Simulation summary

Calculations on P$_4$Ta (space group P4/mmm, tetragonal) with r2SCAN meta-GGA (remark: doubtful: it includes the strain energy of another functional's geometry) yield a formation energy of -0.2 eV/atom.